First-principles data

Formula	Symmetry	Case	Functional	E_strain [meV/atom]	Mean biaxial stress (tension positive) [GPa]
orthorhombic ordered Cd₀.₅Hg₀.₅S₀.₅Se₀.₅	Pmm2	+1.2% biaxial strain in the (001) plane	r²SCAN	0.910	0.485